Computed values

According to SCAN+rVV10, YSeF [#12] has a formation energy from the elements of -3.16 eV per atom.

According to PET-MAD-S 1.6 (machine-learned potential), Ga4AlN2As3 [#160] has a formation energy from the elements of -0.30 eV per atom.

According to DFT (PBEsol), CrNi2Al [#131] has a formation energy from the elements of -0.20 eV per atom.

At the PET-OMat-S (machine-learned potential) level, Mn2ZnGa [#139] shows a formation energy from the elements of -0.04 eV per atom.

According to DFT (r2SCAN), In3P2As [#71] has a formation energy from the elements of -0.11 eV per atom.

According to DFT (r2SCAN), Sc3S4 [#12] has a formation energy from the elements of -2.23 eV per atom.

According to DFT (r2SCAN), Li2SiO3 [#36] has a formation energy from the elements of -2.78 eV per atom. Measurements on it find a formation enthalpy of -1648.1 kJ/mol (298 K).

At the MACE-MPA-0 (machine-learned potential) level, Co2Pd5Cu [#139] shows a formation energy from the elements of 0.05 eV per atom.

According to DFT (PBEsol), BaLuTe2Br [#123] has a formation energy from the elements of -1.54 eV per atom.

At the r²SCAN+D3(BJ) level, Sr2N [R-3m] shows a formation energy from the elements of -0.73 eV per atom.

According to DFT (PBEsol), ZrScAg8 [#12] has a formation energy from the elements of -0.09 eV per atom.

According to DFT (r2SCAN), VFe2S4 [Cm] (remark: doubtful: the cells may be in different spin or electronic states, so their differences needn't come from the stated change) has a formation energy from the elements of -0.64 eV per atom.